First-principles data

crystal  space group  theory  result
ZrTa2AlC2  P63/mmc  r²SCAN  mean Bader effective charge Q_B of Zr 1.86 e; mean Bader effective charge Q_B of Ta 1.13 e; mean Bader effective charge Q_B of Al -0.13 e; mean Bader effective charge Q_B of C -1.99 e
GaNi15Hf4  P4/mmm  r²SCAN  mean Bader effective charge Q_B of Hf 1.60 e; mean Bader effective charge Q_B of Ni -0.45 e; mean Bader effective charge Q_B of Ga 0.44 e
BiK5O5  C2/c  r²SCAN  mean Bader effective charge Q_B of K 0.82 e; mean Bader effective charge Q_B of Bi 2.35 e; mean Bader effective charge Q_B of O -1.29 e
AgAuTe2S2  P2/c  r2SCAN+rVV10  mean Bader effective charge Q_B of Ag 0.30 e; mean Bader effective charge Q_B of Au 0.03 e; mean Bader effective charge Q_B of Te 0.34 e; mean Bader effective charge Q_B of S -0.51 e
Ni9ZrMg2  R-3m  r²SCAN  mean Bader effective charge Q_B of Mg 1.59 e; mean Bader effective charge Q_B of Zr 1.74 e; mean Bader effective charge Q_B of Ni -0.55 e
Sn2Ca5Sb6  Pbam  r2SCAN+rVV10  mean Bader effective charge Q_B of Ca 1.41 e; mean Bader effective charge Q_B of Sn 0.15 e; mean Bader effective charge Q_B of Sb -1.23 e
Rh5CoY6  Cmmm  r²SCAN  mean Bader effective charge Q_B of Y 1.59 e; mean Bader effective charge Q_B of Co -1.11 e; mean Bader effective charge Q_B of Rh -1.68 e
MgNiGe  Pnma  r²SCAN  mean Bader effective charge Q_B of Mg 1.62 e; mean Bader effective charge Q_B of Ni -0.68 e; mean Bader effective charge Q_B of Ge -0.94 e
AgNi6Sc12  Im-3  r²SCAN  mean Bader effective charge Q_B of Sc 1.25 e; mean Bader effective charge Q_B of Ni -1.93 e; mean Bader effective charge Q_B of Ag -2.57 e
Sc5MgAu6  Immm  r²SCAN  mean Bader effective charge Q_B of Sc 1.66 e; mean Bader effective charge Q_B of Mg 1.57 e; mean Bader effective charge Q_B of Au -1.65 e
Ru3Ta2Mg  P4/mmm  r²SCAN  mean Bader effective charge Q_B of Mg 1.58 e; mean Bader effective charge Q_B of Ta 1.33 e; mean Bader effective charge Q_B of Ru -1.41 e
Ag5SeF2  Cm  r²SCAN  mean Bader effective charge Q_B of Ag 0.39 e; mean Bader effective charge Q_B of Se -0.45 e; mean Bader effective charge Q_B of F -0.75 e
Be2BaCs2F8  R-3m  r²SCAN  mean Bader effective charge Q_B of Cs 0.92 e; mean Bader effective charge Q_B of Ba 1.77 e; mean Bader effective charge Q_B of Be 1.78 e; mean Bader effective charge Q_B of F -0.90 e
Ca2Ni3PdSn4  P-4m2  r²SCAN  mean Bader effective charge Q_B of Ca 1.42 e; mean Bader effective charge Q_B of Ni -0.60 e; mean Bader effective charge Q_B of Pd -0.84 e; mean Bader effective charge Q_B of Sn -0.05 e
SnCa2Se3  Immm  r2SCAN+rVV10  mean Bader effective charge Q_B of Ca 1.50 e; mean Bader effective charge Q_B of Sn 0.95 e; mean Bader effective charge Q_B of Se -1.31 e
L12-ordered Pt3Cr  -  r²SCAN  mean Bader effective charge Q_B of Cr 1.18 e; mean Bader effective charge Q_B of Pt -0.39 e
CuRh4Ni4  I4/mmm  r²SCAN  mean Bader effective charge Q_B of Ni 0.13 e; mean Bader effective charge Q_B of Rh -0.17 e; mean Bader effective charge Q_B of Cu 0.16 e
GaCo5La5  Cmcm  r²SCAN  mean Bader effective charge Q_B of La 1.02 e; mean Bader effective charge Q_B of Co -0.92 e; mean Bader effective charge Q_B of Ga -0.52 e
AuCuLa2  Amm2  r²SCAN  mean Bader effective charge Q_B of La 1.34 e; mean Bader effective charge Q_B of Cu -1.07 e; mean Bader effective charge Q_B of Au -1.62 e
C30H22N2S6  P-1  r2SCAN+rVV10  mean Bader effective charge Q_B of C 0.00 e; mean Bader effective charge Q_B of H 0.05 e; mean Bader effective charge Q_B of N -1.28 e; mean Bader effective charge Q_B of S 0.26 e
CrSrF6  C2/m  r2SCAN+U  mean Bader effective charge Q_B of Sr 1.79 e; mean Bader effective charge Q_B of Cr 2.33 e; mean Bader effective charge Q_B of F -0.69 e
PtIr3Sr2Si4  P-4m2  r²SCAN  mean Bader effective charge Q_B of Sr 1.38 e; mean Bader effective charge Q_B of Ir -1.72 e; mean Bader effective charge Q_B of Pt -1.19 e; mean Bader effective charge Q_B of Si 0.90 e
Au5Mg2  C2/c  r²SCAN  mean Bader effective charge Q_B of Mg 1.64 e; mean Bader effective charge Q_B of Au -0.65 e
chromium(III) selenide  R-3c  r²SCAN  mean Bader effective charge Q_B of Cr 1.26 e; mean Bader effective charge Q_B of Se -0.84 e
La4AgC  C2/c  r²SCAN  mean Bader effective charge Q_B of La 0.89 e; mean Bader effective charge Q_B of Ag -1.58 e; mean Bader effective charge Q_B of C -1.97 e
Na3NiH5  Cmcm  r²SCAN  mean Bader effective charge Q_B of Na 0.83 e; mean Bader effective charge Q_B of Ni 0.09 e; mean Bader effective charge Q_B of H -0.52 e
BiY4As2Te  P2/m  r2SCAN+rVV10  mean Bader effective charge Q_B of Y 1.75 e; mean Bader effective charge Q_B of Bi -1.67 e; mean Bader effective charge Q_B of As -1.95 e; mean Bader effective charge Q_B of Te -1.44 e
C13H10IN3O7  P-1  r2SCAN+rVV10  mean Bader effective charge Q_B of C 0.24 e; mean Bader effective charge Q_B of H 0.29 e; mean Bader effective charge Q_B of O -0.81 e; mean Bader effective charge Q_B of N -0.16 e; mean Bader effective charge Q_B of I 0.17 e
Sn2Zr8Sb  C2/m  r²SCAN  mean Bader effective charge Q_B of Zr 0.58 e; mean Bader effective charge Q_B of Sn -1.52 e; mean Bader effective charge Q_B of Sb -1.59 e
Al8AgPd2  C2/m  r²SCAN  mean Bader effective charge Q_B of Pd -3.05 e; mean Bader effective charge Q_B of Ag -1.54 e
Pt2Sc2La2O  I4/mmm  r²SCAN  mean Bader effective charge Q_B of La 1.38 e; mean Bader effective charge Q_B of Sc 1.64 e; mean Bader effective charge Q_B of Pt -2.28 e; mean Bader effective charge Q_B of O -1.48 e
PtP2O7  P21/c  r²SCAN  mean Bader effective charge Q_B of Pt 1.86 e; mean Bader effective charge Q_B of P 3.88 e; mean Bader effective charge Q_B of O -1.37 e